{"formula": "Co_6 cluster adsorbed on Ti(0001)", "case": "most favorable adsorption geometry found, cluster unreacted with the surface", "xc": "DFT (PBEsol)", "remark": "the same calculation in r2SCAN+rVV10 missed its lab check; includes a change of the slab's own moment; a larger cell may hold a lower, longer shape; the program warned about an electronic state; the slab's magnetism may be an artefact; its magnetic state differs between methods", "Eb = [n E_adatom/slab − E_cluster/slab − (n − 1) E_slab]/n [eV]": 0.07, "detachment energy of one atom to an isolated adatom [eV]": 0.11}
{"formula": "Pd_3 cluster adsorbed on Ru(0001)", "case": "most favorable adsorption geometry found, cluster unreacted with the surface", "xc": "RPBE", "remark": "the same calculation in r2SCAN+rVV10 missed its lab check", "Eb = [n E_adatom/slab − E_cluster/slab − (n − 1) E_slab]/n [eV]": 0.13, "detachment energy of one atom to an isolated adatom [eV]": 0.26, "average energy per atom needed to remove all atoms of the cluster from the surface to vacuum as free atoms [eV]": 3.20}
{"formula": "Ru 2-atom cluster supported on TiN(111) with a complete NH layer occupying the next layer of N sites", "case": "most favorable adsorption geometry found, cluster unreacted with the surface", "xc": "r²SCAN+rVV10", "remark": "this method missed its lab check; rests on an intact structure that is metastable against reacting with the surface; an idealized termination", "Eb = [n E_adatom/slab − E_cluster/slab − (n − 1) E_slab]/n [eV]": -0.13, "detachment energy of one atom to an isolated adatom [eV]": -0.25, "formation energy per metal atom (reference: bulk metal) [eV]": 3.87, "average energy per atom needed to remove all atoms of the cluster from the surface to vacuum as free atoms [eV]": 2.80}
{"formula": "5-atom rhodium cluster supported on hydroxylated α-Al2O3(0001) bearing 15.3 bridging OH per square nanometre", "case": "most favorable adsorption geometry found, cluster unreacted with the surface", "xc": "r²SCAN+rVV10", "remark": "this method missed its lab check", "Eb = [n E_adatom/slab − E_cluster/slab − (n − 1) E_slab]/n [eV]": 2.01, "detachment energy of one atom to an isolated adatom [eV]": 2.89, "formation energy per metal atom (reference: bulk metal) [eV]": 2.67, "average energy per atom needed to remove all atoms of the cluster from the surface to vacuum as free atoms [eV]": 3.12, "E_3 + E_2 − EN (adsorbed clusters, N the total number of atoms) [eV]": 3.90}
{"formula": "Ta 3-atom cluster on the bare (001) face of tetragonal W2N (β-Mo2N-type)", "case": "most favorable adsorption geometry found, cluster unreacted with the surface", "xc": "DFT (PBEsol)", "remark": "the same calculation in r2SCAN+rVV10 missed its lab check; rests on an intact structure that is metastable against reacting with the surface; the surface is metastable, as it has a lower form", "Eb = [n E_adatom/slab − E_cluster/slab − (n − 1) E_slab]/n [eV]": 0.49, "detachment energy of one atom to an isolated adatom [eV]": 0.97, "formation energy per metal atom (reference: bulk metal) [eV]": 1.11, "average energy per atom needed to remove all atoms of the cluster from the surface to vacuum as free atoms [eV]": 7.82}
{"formula": "Ni_6 on 2D hexagonal BN (monolayer)", "case": "most favorable adsorption geometry found, cluster unreacted with the surface", "xc": "r²SCAN+rVV10", "remark": "this method missed its lab check", "Eb = [n E_adatom/slab − E_cluster/slab − (n − 1) E_slab]/n [eV]": 2.03, "detachment energy of one atom to an isolated adatom [eV]": 2.68, "formation energy per metal atom (reference: bulk metal) [eV]": 2.17, "average energy per atom needed to remove all atoms of the cluster from the surface to vacuum as free atoms [eV]": 2.68, "E_4 + E_2 − EN (adsorbed clusters, N the total number of atoms) [eV]": 3.20, "E_3 + E_3 − EN (adsorbed clusters, N the total number of atoms) [eV]": 3.28}
{"formula": "a 3-atom Ti cluster on a free monolayer of MoS2, with one top S in 16 missing", "case": "lowest form found, unreacted with the surface", "xc": "rev-vdW-DF2", "remark": "the same calculation in r2SCAN+rVV10 missed its lab check; each separated part has a vacancy of its own; the flat form isn't level", "Eb = [n E_adatom/slab − E_cluster/slab − (n − 1) E_slab]/n [eV]": -1.32}
{"formula": "Sn_5/α-cristobalite SiO2(101), F coverage 4.9 per nm²", "case": "most favorable adsorption geometry found, cluster unreacted with the surface", "xc": "rev-vdW-DF2", "remark": "the same calculation in r2SCAN+rVV10 missed its lab check", "Eb = [n E_adatom/slab − E_cluster/slab − (n − 1) E_slab]/n [eV]": 2.29, "detachment energy of one atom to an isolated adatom [eV]": 2.95, "E_3 + E_2 − EN (adsorbed clusters, N the total number of atoms) [eV]": 3.89}